First-principles data

| formula | symmetry | system | functional | mean distance from Sc to its 6 nearest neighbours [Å] | mean distance from Al to its 6 nearest neighbours [Å] |
|---|---|---|---|---|---|
| ordered Sc0.25Al0.25In0.5N | P2/c | 2 + 2 superlattice | GGA-PBE | 2.248 | 2.136 |